First-principles data

SiO₂(101) (α-cristobalite, 4.9 single silanols/nm²), reaction O-GeCl3* + H2O → O-GeCl2(OH)* + HCl (co-reactant's ligand exchange; following O-H* + GeCl4 → O-GeCl3* + HCl; the grafted Ge is bonded to one O of the surface), lateral cell size 1.63 nm² by HSE06-D3(BJ)//r2SCAN+rVV10 with a CCSD(T) cluster correction (remark: r2SCAN+rVV10 missed its lab check on barriers) -> energy barrier relative to the adsorbed reactants 1.12 eV, energy of the transition state with respect to the infinitely separated reactants 0.39 eV, reverse barrier from the adsorbed products 0.77 eV
OH-Si(111) (every atop Si site bearing one OH), etch step (*Si)3Si(OH) + HF(g) + HF(g) → (*Si)3SiF + HF(g) + H2O(g) (HF replacing OH, with a second HF as the proton's relay), 1.15 nm² slab model by RPBE//r2SCAN+rVV10 (remark: r2SCAN+rVV10 missed its lab check on barriers; a higher saddle may lie on the way) -> activation barrier relative to the adsorbed reactants 1.16 eV, ETS (relative to separated reactants) 0.34 eV, reverse barrier from the adsorbed products 1.39 eV, ΔE_overall (maximum of later-state minus earlier-state energy, incl. desorption) 1.16 eV
hydrogen-passivated (2×1) reconstruction of the germanium (001) surface, outside the reaction site, reaction GeCl3* + H* → GeCl2* + HCl(g) (elimination from an adsorbed fragment; the group's Cl leaves with the other site's H) at neighbouring atoms of two dimers in one row (Ge-GeCl3 and Ge-H), lateral cell area of 2.56 nm² by r2SCAN+rVV10 (remark: not checked against measurements) -> activation energy Ea 2.12 eV